Computed values

r²SCAN+rVV10 predicts that the etch step CHF3(g) → CF2 (near the surface, with no covalent bond to it) + F (on 1 Ga) + H (on 1 N) (CHF3 breaking its C-F bond) on bare (10-10)-oriented GaN substrate (0.99 nm² cell) has a zero-point correction to the activation barrier (from the adsorbed state) of -0.19 eV, a zero-point correction to the transition-state energy (relative to the separated reactants) of -0.17 eV, a zero-point correction to the adsorption energy before reaction of 0.02 eV and a zero-point correction to the reaction energy (from the separated reactants to the product) of -0.08 eV.

r²SCAN+rVV10 predicts that the reaction SiH2Cl2(g) + Cl* → H* + SiHCl3(g) (exchange with a surface group; the two bonds swap partners) at a surface Ge atom on Cl-covered Ge(111) (1.25 nm² cell) has a zero-point correction to the activation barrier (from the adsorbed state) of -0.05 eV, a zero-point correction to the transition-state energy (relative to the separated reactants) of -0.04 eV, a zero-point correction to the adsorption energy before reaction of 0.01 eV and a zero-point correction to the reaction energy (from the separated reactants to the separated products) of -0.01 eV.

r²SCAN+rVV10 gives the etch step F2(g) → F (on a further Ge and a further Si) + F (on the site's own Si), with the surface's Ge-Si parted (the first reaction of F2 near the Si-Ge dimer bond of (*Ge)2(*GeF)SiF) on Si0.5Ge0.5(100)-(2×1), with one F on each dimer atom (at a site where one Ge atom starts bonded to F at 1.74, Si at 2.40, Si at 2.41, Si at 2.46 Å, 1.22 nm² cell) (remark: one random arrangement of the alloy; the saddle may be that of another motion) a zero-point correction to the activation barrier (from the adsorbed state) of -0.01 eV and a zero-point correction to the transition-state energy (relative to the separated reactants) of 0.01 eV.

r²SCAN+rVV10 gives the reaction Sb(CH3)3(g) → Sb(CH3)2* + CH3* (dissociative adsorption) at two bonded surface atoms (bare Si and bare Si) on otherwise H-covered Si(110) (1.25 nm² cell) a zero-point correction to the activation barrier (from the adsorbed state) of -0.13 eV, a zero-point correction to the transition-state energy (relative to the separated reactants) of -0.10 eV, a zero-point correction to the adsorption energy before reaction of 0.04 eV and a zero-point correction to the reaction energy (from the separated reactants to the product) of 0.04 eV.